Computed values

| Compound | Method | Remark | Result |
|---|---|---|---|
| epitaxial V film lattice-matched in plane to bare Ta-terminated θ-TaN(0001) | DFT (PBEsol) | the same calculation in r2SCAN+rVV10 missed its lab check on wetting; a layer relaxed to another structure in this method | layer 1 addition energy per atom, relative to the equilibrium bulk metal (negative: wets) 0.26 eV; incremental formation energy per atom of layer 2 vs. unstrained bulk metal -0.11 eV; incremental formation energy per atom of layer 3 vs. unstrained bulk metal 0.29 eV; change in surface free energy from the first ML at 0 K, with the metal chemical potential set to the bulk metal 0.55 J m-2 |
| pseudomorphic Fe overlayer on clean ZrN(100) | DFT (PBEsol) | the same calculation in r2SCAN+rVV10 missed its lab check on wetting | layer 1 addition energy per atom, relative to the equilibrium bulk metal (negative: wets) 1.58 eV; incremental formation energy per atom of layer 2 vs. unstrained bulk metal -0.39 eV; incremental formation energy per atom of layer 3 vs. unstrained bulk metal 0.39 eV; change in surface free energy from the first ML at 0 K, with the metal chemical potential set to the bulk metal 2.42 J m-2; average energy per atom to desorb the whole first monolayer as free atoms 4.07 eV |
| epitaxial Co film lattice-matched in plane to bare Ta-terminated θ-TaN(0001) | r2SCAN+rVV10 | this method missed its lab check on wetting; the slab's magnetism may be an artefact; the reference is hcp Co, though this method puts fcc lower | layer 1 addition energy per atom, relative to the equilibrium bulk metal (negative: wets) -0.13 eV; incremental formation energy per atom of layer 2 vs. unstrained bulk metal 0.36 eV; incremental formation energy per atom of layer 3 vs. unstrained bulk metal 0.48 eV; change in surface free energy from the first ML at 0 K, with the metal chemical potential set to the bulk metal -0.29 J m-2 |
| pseudomorphic Pd on Ag(110) | r2SCAN+rVV10 | this method missed its lab check on wetting; this method wrongly makes the bulk metal magnetic | layer 1 addition energy per atom, relative to the equilibrium bulk metal (negative: wets) 0.27 eV; incremental formation energy per atom of layer 2 vs. unstrained bulk metal 0.18 eV; incremental formation energy per atom of layer 3 vs. unstrained bulk metal 0.07 eV; change in surface free energy from the first ML at 0 K, with the metal chemical potential set to the bulk metal 0.36 J m-2 |
| pseudomorphic Cu overlayer on Rh(100) | rev-vdW-DF2 | the same calculation in r2SCAN+rVV10 missed its lab check on wetting | layer 1 addition energy per atom, relative to the equilibrium bulk metal (negative: wets) -0.35 eV; incremental formation energy per atom of layer 2 vs. unstrained bulk metal 0.00 eV; incremental formation energy per atom of layer 3 vs. unstrained bulk metal 0.00 eV; change in surface free energy from the first ML at 0 K, with the metal chemical potential set to the bulk metal -0.78 J m-2; average energy per atom to desorb the whole first monolayer as free atoms 3.95 eV; energy per atom for the first ML to go subsurface, under the outermost substrate layer 0.66 eV |
| pseudomorphic Hf overlayer on clean TaC(100) | DFT (PBEsol) | the same calculation in r2SCAN+rVV10 missed its lab check on wetting | layer 1 addition energy per atom, relative to the equilibrium bulk metal (negative: wets) -0.11 eV; incremental formation energy per atom of layer 2 vs. unstrained bulk metal -0.16 eV; incremental formation energy per atom of layer 3 vs. unstrained bulk metal 0.05 eV; change in surface free energy from the first ML at 0 K, with the metal chemical potential set to the bulk metal -0.18 J m-2; average energy per atom to desorb the whole first monolayer as free atoms 7.17 eV |
| pseudomorphic Ru overlayer on clean TaC(100) | DFT (PBEsol) | the same calculation in r2SCAN+rVV10 missed its lab check on wetting | layer 1 addition energy per atom, relative to the equilibrium bulk metal (negative: wets) 1.13 eV; incremental formation energy per atom of layer 2 vs. unstrained bulk metal 0.59 eV; incremental formation energy per atom of layer 3 vs. unstrained bulk metal 0.31 eV; change in surface free energy from the first ML at 0 K, with the metal chemical potential set to the bulk metal 1.82 J m-2; average energy per atom to desorb the whole first monolayer as free atoms 6.64 eV |
| pseudomorphic Ru overlayer on fcc Co(100) | RPBE | the same calculation in r2SCAN+rVV10 missed its lab check on wetting | layer 1 addition energy per atom, relative to the equilibrium bulk metal (negative: wets) 0.49 eV; incremental formation energy per atom of layer 2 vs. unstrained bulk metal 0.52 eV; incremental formation energy per atom of layer 3 vs. unstrained bulk metal 0.39 eV; change in surface free energy from the first ML at 0 K, with the metal chemical potential set to the bulk metal 1.25 J m-2; average energy per atom to desorb the whole first monolayer as free atoms 5.48 eV; energy per atom for the first ML to go subsurface, under the outermost substrate layer 0.13 eV |
| pseudomorphic Al on Zn(0001) | rev-vdW-DF2 | the same calculation in r2SCAN+rVV10 missed its lab check on wetting | layer 1 addition energy per atom, relative to the equilibrium bulk metal (negative: wets) 0.28 eV; incremental formation energy per atom of layer 2 vs. unstrained bulk metal 0.14 eV; incremental formation energy per atom of layer 3 vs. unstrained bulk metal 0.13 eV; change in surface free energy from the first ML at 0 K, with the metal chemical potential set to the bulk metal 0.75 J m-2; average energy per atom to desorb the whole first monolayer as free atoms 3.07 eV; energy per atom for the first ML to go subsurface, under the outermost substrate layer -0.07 eV |
| pseudomorphic Ag overlayer on Ti(0001) | RPBE | the same calculation in r2SCAN+rVV10 missed its lab check on wetting; the slab's magnetism may be an artefact | layer 1 addition energy per atom, relative to the equilibrium bulk metal (negative: wets) -0.52 eV; incremental formation energy per atom of layer 2 vs. unstrained bulk metal -0.04 eV; incremental formation energy per atom of layer 3 vs. unstrained bulk metal 0.05 eV; change in surface free energy from the first ML at 0 K, with the metal chemical potential set to the bulk metal -1.10 J m-2; average energy per atom to desorb the whole first monolayer as free atoms 2.54 eV; energy per atom for the first ML to go subsurface, under the outermost substrate layer 0.93 eV |
| pseudomorphic V overlayer on Mo(100) | RPBE | the same calculation in r2SCAN+rVV10 missed its lab check on wetting | layer 1 addition energy per atom, relative to the equilibrium bulk metal (negative: wets) -0.48 eV; incremental formation energy per atom of layer 2 vs. unstrained bulk metal 0.00 eV; incremental formation energy per atom of layer 3 vs. unstrained bulk metal -0.14 eV; change in surface free energy from the first ML at 0 K, with the metal chemical potential set to the bulk metal -0.76 J m-2; average energy per atom to desorb the whole first monolayer as free atoms 5.31 eV; energy per atom for the first ML to go subsurface, under the outermost substrate layer 0.28 eV |
| pseudomorphic Os overlayer on TiN(111) with a complete O layer occupying the next N lattice sites | DFT (PBEsol) | the same calculation in r2SCAN+rVV10 missed its lab check on wetting; an idealized termination | layer 1 addition energy per atom, relative to the equilibrium bulk metal (negative: wets) 3.69 eV; incremental formation energy per atom of layer 2 vs. unstrained bulk metal -0.45 eV; incremental formation energy per atom of layer 3 vs. unstrained bulk metal 0.35 eV; change in surface free energy from the first ML at 0 K, with the metal chemical potential set to the bulk metal 7.65 J m-2; average energy per atom to desorb the whole first monolayer as free atoms 5.77 eV |
| pseudomorphic Ti overlayer on TiN(111) with a complete O layer occupying the next N lattice sites | DFT (PBEsol) | the same calculation in r2SCAN+rVV10 missed its lab check on wetting; an idealized termination | layer 1 addition energy per atom, relative to the equilibrium bulk metal (negative: wets) 0.45 eV; incremental formation energy per atom of layer 2 vs. unstrained bulk metal -0.39 eV; incremental formation energy per atom of layer 3 vs. unstrained bulk metal 0.05 eV; change in surface free energy from the first ML at 0 K, with the metal chemical potential set to the bulk metal 0.93 J m-2; average energy per atom to desorb the whole first monolayer as free atoms 5.38 eV |
| pseudomorphic Ta overlayer on W(110) | rev-vdW-DF2 | the same calculation in r2SCAN+rVV10 missed its lab check on wetting | layer 1 addition energy per atom, relative to the equilibrium bulk metal (negative: wets) -0.45 eV; incremental formation energy per atom of layer 2 vs. unstrained bulk metal -0.06 eV; incremental formation energy per atom of layer 3 vs. unstrained bulk metal 0.07 eV; change in surface free energy from the first ML at 0 K, with the metal chemical potential set to the bulk metal -1.01 J m-2; average energy per atom to desorb the whole first monolayer as free atoms 8.70 eV; energy per atom for the first ML to go subsurface, under the outermost substrate layer 0.19 eV |
| pseudomorphic W overlayer on Mg(0001) | RPBE | the same calculation in r2SCAN+rVV10 missed its lab check on wetting | layer 1 addition energy per atom, relative to the equilibrium bulk metal (negative: wets) 3.01 eV; incremental formation energy per atom of layer 2 vs. unstrained bulk metal -0.60 eV; incremental formation energy per atom of layer 3 vs. unstrained bulk metal 1.17 eV; change in surface free energy from the first ML at 0 K, with the metal chemical potential set to the bulk metal 5.33 J m-2; average energy per atom to desorb the whole first monolayer as free atoms 4.65 eV; energy per atom for the first ML to go subsurface, under the outermost substrate layer -1.01 eV |
| pseudomorphic Ir overlayer on Cu(100) | DFT (PBEsol) | the same calculation in r2SCAN+rVV10 missed its lab check on wetting | layer 1 addition energy per atom, relative to the equilibrium bulk metal (negative: wets) 0.81 eV; incremental formation energy per atom of layer 2 vs. unstrained bulk metal 0.41 eV; incremental formation energy per atom of layer 3 vs. unstrained bulk metal 0.33 eV; change in surface free energy from the first ML at 0 K, with the metal chemical potential set to the bulk metal 2.05 J m-2; average energy per atom to desorb the whole first monolayer as free atoms 7.56 eV; energy per atom for the first ML to go subsurface, under the outermost substrate layer -0.19 eV |